First-principles data

Calculations on the V(Ru)[0] defect in La-Al-Ru compound LaAlRu [Imma] (biaxial ε_∥ = +2.25%, (001) plane in the ordered lattice's basis, cell size 24 atoms) with MS2 yield an electronic DOS in a window of about ±0.4 eV centered on the Fermi energy of 0.658 states/eV per atom.
With LDA, we obtain for the Ta-Nb-Al compound TaNb2Al9 [Immm] an electronic DOS in a window of about ±0.4 eV centered on the Fermi energy of 0.178 states/eV per atom.